Simulation summary

GGA-PBEsol gives the point defect N_i^{0} in bcc niobium (32-site supercell) a maximum host-atom displacement of 0.395 angstrom. PBE+D3(BJ) predicts that the point defect Bi_i^{0} in bismuth tellurochloride in P63mc, No. 186 (biaxially strained by -1% in the (0001) plane (ordered-cell indices), supercell of 24 atoms) has a maximum host-atom displacement of 2.577 angstrom. rev-vdW-DF2 gives the point defect F_i^{0} in MoSeTe in P-6m2, No. 187 (24-site supercell) a maximum host-atom displacement of 0.435 angstrom. r²SCAN gives the point defect B_i^{0} in boron subphosphide in R-3m, No. 166 (28-site supercell) a maximum host-atom displacement of 0.326 angstrom.